First-principles data

compound  space group  system  method  remark  result
Mg2Ga  P6_3/mmc  (0001) face, 7.2 Å thick layer  HSE06  doubtful: it includes the strain energy of another functional's geometry  surface energy 0.6 J/m²
ordered In0.375Al0.625P0.125As0.875  Pm  neutral V(Al) (site 2 of 5), pure-element reservoirs, 32-atom supercell  PET-OMat-S+D3(BJ) (machine-learned potential)  -  formation energy 3.6 eV
CuCo2As2O8  P-1  (001) face, 6.2 Å thick layer  HISS  doubtful: it includes the strain energy of another functional's geometry  surface energy 0.4 J/m²
InAl6Sb7  R3m  neutral V(Sb) (site 6 of 7), simulation box of 42 atoms  BEEF-vdW  doubtful  net spin moment of the cell 0.109 μB; largest spin moment on one atom 0.010 μB